Computed values

When neutral interstitial vanadium in trigonal VW$_2$TaS$_8$ in #156 (36-atom supercell, referenced to the pure elements) is calculated with rVV10 (remark: doubtful: the cell's symmetry or starting geometry may have kept it from a lower structure), the ΔE$_f$ is 2.33 eV.
We ran MACE-MPA-0 (machine-learned potential) on neutral antisite Co on the Pd sublattice in rhombohedral Sc$_4$Rh$_2$CoPd in #166 (32-atom supercell, referenced to the pure elements) and found that its ΔE$_f$ is 1.15 eV.
When a neutral missing Ge atom in orthorhombic Ti$_3$TaGe$_2$Si$_6$ in #21 (24-atom supercell, referenced to the pure elements) is calculated with GGA-PBEsol, the ΔE$_f$ is 2.40 eV.
When a neutral Pd vacancy in PdTe4 in P-1 (30-atom cell, Pd-rich) is calculated with MACE-MPA-0 (machine-learned potential) (remark: doubtful: it includes the strain energy of another functional's geometry), the ΔE$_f$ is 1.55 eV.